First-principles data

V2WMo2C5 (R-3m), on the lattice of V2WNb2C5 | r2SCAN+rVV10 | near-Fermi-level density of states (DOS, window half-width ≈ 0.2 eV): 0.477 states/eV per atom
CPVW (No. 160) | GGA-PBE | near-Fermi-level density of states (DOS, window half-width ≈ 0.2 eV): 0.526 states/eV per atom | average band velocity magnitude at E_F: 3.419 10⁵ m/s | direction-averaged Drude plasma frequency: 3.962 eV | unscreened plasma energy in the basal plane: 4.291 eV | c-axis Drude plasma frequency: 3.206 eV | direction-averaged ρλ: 12.65 10⁻¹⁶ Ω m²
AgTe (No. 216) | GGA-PBEsol | near-Fermi-level density of states (DOS, window half-width ≈ 0.2 eV): 0.888 states/eV per atom | average band velocity magnitude at E_F: 5.491 10⁵ m/s
TaP (P-6m2), at 2.5 GPa | WC | near-Fermi-level density of states (DOS, window half-width ≈ 0.2 eV): 0.144 states/eV per atom